1. Ir2VGa (P4/mmm): DFT-r2SCAN calculated energy band gap 0.00 eV
2. YHf3Ru4 (R-3m): DFT-r2SCAN shear modulus 90.8 GPa, elastic modulus 234 GPa, Poisson ratio (ν) 0.29, crystallographic density Dx 12.2 g/cm^3, bulk modulus of elasticity 182 GPa, universal anisotropy factor AU 0.42
3. Na2CdPb (F-43m): DFT-r2SCAN ε′(633 nm) 25, imaginary part of the dielectric function at 633 nm 33
4. C7H7KO6S (P-1): r2SCAN+rVV10 hole eff. mass (b direction) 1.3 m_0, mh at 13° to the (001) plane normal 23 m_0
5. GaPt3Ni8 (Cm, No. 8): DFT-r2SCAN V/N 12.2 Å³/atom
6. Fe2Ra3O8 (R-3m, No. 166): DFT-HSE06 largest unsigned sphere-projected magnetic moment among iron sites 2.34 μ_B, largest unsigned sphere-projected magnetic moment among oxygen sites 0.20 μ_B
7. C6H10N18O4 (P2_1/c, No. 14): r2SCAN+rVV10 splitting of the top two valence bands 0.00 eV
8. ordered Ga0.5Al0.5 (P-1, No. 2): DFT-r2SCAN number of 4s electrons per gallium atom in filled states 1.2, occupied Ga 4s band centre relative to EF -5.56 eV, number of 4p electrons per gallium atom in filled states 2.0, occupied Ga 4p band centre relative to EF -4.52 eV, number of 3p electrons per aluminum atom in filled states 1.9, occupied Al 3p band centre relative to EF -4.84 eV
9. CuGdGe (P6_3/mmc, No. 194), Mössbauer signal from 155Gd nuclei: DFT-r2SCAN Gd Mössbauer isomer shift with respect to a source in SmPd3 0.51 mm/s, Gd Mössbauer quadrupole coupling constant e²qQ -0.99 mm/s, electric field gradient Vzz at Gd -2.24 ×10²¹ V/m², asymmetry parameter η of the Gd EFG tensor 0.00
10. Sc2Cu2Zn15 (R-3m): DFT-r2SCAN spectral reflectance R(λ) at 450 nm 55 %, spectral reflectance R(λ) at 550 nm 51 %, spectral reflectance R(λ) at 633 nm 53 %, spectral reflectance R(λ) at 650 nm 54 %
11. Ta4ZnB (P4/mcc): DFT-r2SCAN imaginary part of the interband dielectric function at 0.5 eV 48, imaginary part of the interband dielectric function at 0.75 eV 37, imaginary part of the interband dielectric function at 1 eV 35, imaginary part of the interband dielectric function at 1.25 eV 35, imaginary part of the interband dielectric function at 1.5 eV 30, imaginary part of the interband dielectric function at 2 eV 24
12. Sc2CoSi3 (Cm): DFT-r2SCAN Co–Si nearest-neighbor distance 2.23 Å, Sc–Si nearest-neighbor distance 2.72 Å
13. MgPtIrO6 (P-31c): DFT-r2SCAN bulk modulus 132 GPa
14. SnInPt2Ca (P2_1/m, No. 11): DFT-r2SCAN V/N 22.5 Å³/atom
15. Pd3MnCa2As4 (P-4m2, No. 115): DFT-r2SCAN number of 3d electrons per manganese atom in filled states 5.5, occupied Mn 3d band centre relative to EF -3.24 eV, number of 4d electrons per palladium atom in filled states 9.3, occupied Pd 4d band centre relative to EF -3.50 eV, number of 4s electrons per arsenic atom in filled states 1.7, occupied As 4s band centre relative to EF -11.34 eV
16. RbFe3P3O8F6 (C2/c): r2SCAN+U total magnetic moment per atom 0.00 μ_B/atom
17. RbGeH3 (P21/m): DFT-r2SCAN electron effective mass m* 0.64 m_0
18. Al4Ti8CO3 (P-3m1, No. 164): DFT-r2SCAN number of 3d electrons per titanium atom in filled states 2.8, occupied Ti 3d band centre relative to EF -2.01 eV, number of 3p electrons per aluminum atom in filled states 2.3, occupied Al 3p band centre relative to EF -2.97 eV, number of 2p electrons per carbon atom in filled states 3.3, occupied C 2p band centre relative to EF -3.48 eV
19. ordered In0.25Ga0.75Se (P6_3mc, No. 186): r2SCAN+rVV10 average net Bader charge per In atom 0.78 e, average net Bader charge per Ga atom 0.72 e, average net Bader charge per Se atom -0.74 e
20. ordered K1.5Li0.5PuS3 (C2/m, No. 12): r2SCAN+rVV10 Pu–S nearest-neighbor distance 2.70 Å, Li–S nearest-neighbor distance 2.79 Å, K–S nearest-neighbor distance 3.12 Å
21. PdBi (P63/mmc): DFT-r2SCAN lightness (L*) 86, color coordinate a* 1, CIELAB b* (+ yellow, − blue) 8, chroma (C*ab) 8
22. C14H18N2O5Zn (C2/c, No. 15): r2SCAN+rVV10 Pugh's ratio B/G 2.70, longitudinal sound velocity 5.19 km/s, transverse speed of sound 2.58 km/s, vm 2.90 km/s, ΘD 433 K, minimum lattice thermal conductivity 1.4 W m⁻¹ K⁻¹
23. Ga2Ru3Y5 (I2_13, No. 199): DFT-r2SCAN number of 4p electrons per gallium atom in filled states 2.2, occupied Ga 4p band centre relative to EF -2.48 eV
24. Cr2CoP3 (Pm): DFT-r2SCAN Cr 3d partial density of states at the Fermi level per eV per Cr atom 0.74, Co 3d partial density of states at the Fermi level per eV per Co atom 0.61, P 3p partial density of states at the Fermi level per eV per P atom 0.11